bare TiN(100), reaction Ru(EtCp)2 → C14H17Ru* + H* (by C-H scission, on the surface's metal atoms; Ru(EtCp)2 = bis(ethylcyclopentadienyl)ruthenium) at a full inhibitor layer of trimethoxy(propyl)silane (bound by Si(nPr)(OMe)3 → SiC5H13O2* + CH3O*; 1.7 per nm²), less one molecule per cell,, 1.78 nm² cell, gas at 10 Pa
functional: transition-state theory on r²SCAN+rVV10
remark: not checked against measurements; a higher saddle may lie on the way; assumes that the H is carried off; from a constrained structure, not a true saddle; its electronic state is in doubt; other bonds change too; with estimated vibrations
log10(r_net / s⁻¹) per site at 150 °C, competing reactions neglected: -1.6
log10(r_net / s⁻¹) per site at 250 °C, competing reactions neglected: -1.6
log10(r_net / s⁻¹) per site at 350 °C, competing reactions neglected: -1.5

perovskite-type SrTiO3 in which calcium replaces 4 of the strontium atoms in 8 formula units, one quasi-random cell, (110) film clamped to the lattice of SrRuO3, space group P1, pseudocubic axes a ≤ b
functional: PBEsol
remark: not checked against measurements; functionals give different space groups; for one orientation of the dopants
lattice constant a: 3.832 angstrom
length of lattice vector b: 3.912 angstrom
lattice constant c: 3.900 angstrom
formula unit volume Vfu: 58.46 Å3

amorphous 1:1:4 indium-gallium-zinc oxide, O atom (bonded to 2 Ga and 2 Zn; 3.24 Å from the defect) at an O vacancy (charge +2; the missing O was bonded to 1 In, 1 Ga and 2 Zn; nearest metals Ga at 2.0 Å, Zn at 2.1 Å, Zn at 2.6 Å, In at 2.7 Å and Zn at 3.2 Å)
functional: r²SCAN
remark: such values missed their lab check; a learned potential made the glass; includes a lasting rearrangement of the glass
electric quadrupole coupling constant C_Q of the O-17 nucleus: 2.87 MHz
EFG asymmetry parameter η: 0.16

InGaZnO4 (P2/m), Hf on In's site next to a vacancy of Ga, Ga and Zn ordered in rows, charge -1, spin 1/2, on the In site with 6 O at a mean 2.19 Å, about C1 symmetry, nucleus: O with 2 Zn at 1.96 Å and 1 Ga at 2.17 Å, with the most spin
functional: PBEsol on HSE06 geometries
isotropic hyperfine interaction with the oxygen-17 nucleus: -21.4 MHz
axial component of the ¹⁷O hyperfine tensor, (A∥ − A_iso)/2: -81.2 MHz
nuclear quadrupole coupling constant of ¹⁷O: -7.30 MHz
integrated spin magnetization in the atom's Voronoi volume: 0.564 electrons